monoclinic NiCu3 (C2/m, No. 12), neutral copper monovacancy (site 2 of 3), 32-atom cell
functional: r2SCAN+rVV10
remark: doubtful: the average over energy may be far from the value at the Fermi level itself, and can even change the other way
density of electronic states g(E) within roughly 0.4 eV on either side of the Fermi level: 0.541 states/eV per atom